DFT results

[PBEsol on rescaled r²SCAN geometries] Mo (Im-3m, #229), interstitial hydrogen atom paired with a substitutional phosphorus atom on the molybdenum site, 108-site supercell, pair separation 4.21 Å, 1 common host neighbor, H coordinated by 4 Mo (remark: not checked against measurements; may not be converged with the k-mesh): binding energy of the complex (positive if association is favoured) = 0.042 eV
[r²SCAN] GaAs (F-43m) with 6.25% of the Ga atoms replaced by Tl (1.4×10²¹ cm⁻³), periodic dopants in the neutral charge state, lattice vectors of the r2SCAN-relaxed undoped host (remark: not checked against measurements): computed strain-induced band-gap shift (dopant lattice strain only) = -0.151 eV